Computed values

r²SCAN+U run on PdFeF5 (P-1) finished: net spin moment = 0.43 μB/atom
r2SCAN meta-GGA run on Bi2AuNa6 (P63/mcm) finished: net spin moment = 0.00 μB/atom
r²SCAN+U run on Fe4La3SrO12 (Pm) finished: net spin moment = 0.00 μB/atom
r2SCAN meta-GGA run on Bi2Si2O7 (C2/m) finished: net spin moment = 0.00 μB/atom
GGA-PBE run on shandite-type SnInCo3S2 finished: net spin moment = 0.00 μB/atom
r2SCAN meta-GGA run on HfYN2 (R-3m) finished: net spin moment = 0.00 μB/atom
r2SCAN meta-GGA run on BaMg2Ge2 (I4/mmm) finished: net spin moment = 0.00 μB/atom
GGA-PBE run on YN (P63/mmc) finished: net spin moment = 0.00 μB/atom